DFT results

When AlB3P4 (Cm) (-0.8% biaxial strain in the (010) plane) is calculated with PBEsol on HSE06 bands+SOC (remark: doubtful), the hole mobility at 300 K averaged over x, y and z is 805.4 cm2/V·s, the ⟨μ_h⟩ in the strained plane (300 K) is 388.8 cm2/V·s and the component of the hole mobility tensor normal to the strained plane at 300 K is 1639 cm2/V·s.
When CoNiAgIr (Pmm2) (-1% uniaxial deformation along [010]) is calculated with hybrid DFT (HSE06), the net magnetization is 1.1 μB per atom.
When InGa5Se5S (Cm) is calculated with r2SCAN+D3(BJ), the computed bandgap energy is 1.4 eV.
We ran DFT (PBEsol) on Pb₄CdSe₅ (I4/m) and found that its atomic volume is 27 A^3/atom.
When Mo₆RuCo (Pm-3) (in the V₆RuCo lattice) is calculated with HISS (remark: doubtful), the average DOS within approximately ±0.2 eV of the Fermi level is 0.669 states/eV per atom.
When Ga₂O₃ (Pnnm) (in the Al₂O₃ lattice) is calculated with hybrid DFT (HSE06), the computed E_g (direct) is 3.438 eV. As measured, unstrained Ga2O3 (β, C2/m) has a smallest direct gap of 4.9 eV (ARPES).
When TiCo₄Cu₃ (I4/mmm) is calculated with PBEsol+DMFT, the largest local d moment surviving at long times in the paramagnet is 0.710 μ_B, the largest instantaneous d-electron local moment is 1.624 μ_B and the m*/m_band is 2.192.
We ran r2SCAN+rVV10 on B2 RuGa (Pm-3m) and found that its average DOS within approximately ±0.4 eV of the Fermi level is 0.809 states/eV per atom.
When ordered Al₂Zr₀.₅Ti₀.₅O₅ (Amm2) is calculated with MACE-MPA-0 (machine-learned potential) (remark: without LO-TO splitting), the highest-frequency Γ mode without LO–TO splitting is 837 cm⁻¹.
When Al5P2As2Sb (R3m) is calculated with DFT (PBEsol), the Hill shear modulus is 38.78 GPa, the Hill Young's modulus E_H is 98.65 GPa, the elastic stiffness coefficient c11 is 130.9 GPa, the elastic stiffness coefficient c12 is 45.59 GPa and the elastic stiffness coefficient c13 is 38.44 GPa.
When Cs2PdH2 (I4/mmm) is calculated with hybrid DFT (HSE06), the ΔH_f is -0.3 eV per atom.
When ordered LiMg₀.₅Zn₀.₅Bi (P-4m2) is calculated with DFT (r2SCAN), the ΔH_f is -0.4 eV per atom.
When Ge₂ClF₅ (I4mm) is calculated with SCAN0, the atomic volume is 18 A^3/atom.
We ran PET-OMat-S (machine-learned potential) on V₆GeAs (Pm-3) and found that its atomic volume is 13 A^3/atom.
We ran DFT (r2SCAN) on Na₃Cd₂Cl₇ (I4/mmm) and found that its ΔH_f is -1.6 eV per atom.
When ZrVNiSi₃ (Amm2) is calculated with hybrid DFT (HSE06), the atomic volume is 14 A^3/atom.
We ran DD-RSH-CAM on MgNiO₂ (Pmmm) (-3% uniaxial deformation along [001]) and found that its computed bandgap energy is 5.5 eV.
We ran r2SCANh on Ga3AlBP5 (R3m) (-2.25% uniaxial strain along [11-20]) and found that its computed E_g (direct) is 1.502 eV, its strain energy is 4.675 meV/atom and its uniaxial stress (+ tensile, − compressive) is -3.632 GPa.
When SmIr₂Sn₂ (I4/mmm) is calculated with MACE-MPA-0 (machine-learned potential), the Hill shear modulus is 34.36 GPa, the Hill Young's modulus E_H is 94.17 GPa, the elastic stiffness coefficient c11 is 140.2 GPa, the elastic stiffness coefficient c12 is 96.54 GPa, the elastic stiffness coefficient c13 is 111.3 GPa and the elastic stiffness coefficient c33 is 197.7 GPa.
We ran DFT (PBEsol) on Ca2ZnSnN (P4/mmm) and found that its atomic volume is 20 A^3/atom.
We ran DFT (r2SCAN) on Sc₆Ga₂N (Fm-3m) (biaxially strained by -0.5% in the (001) plane) and found that its atomic volume is 19 A^3/atom.
We ran DFT (r2SCAN) on MgB₂C₂ (Pnnm) (at p = 20 GPa) and found that its computed E_g (direct) is 2.109 eV.
When TiMoSiGe (Pmm2) is calculated with DFT (PBEsol), the bulk resistivity at room temperature is 20 μΩ cm.
When SrMg₂As₂ (I4/mmm) is calculated with DFT (PBEsol) (remark: without LO-TO splitting), the highest-frequency Γ mode without LO–TO splitting is 316 cm⁻¹.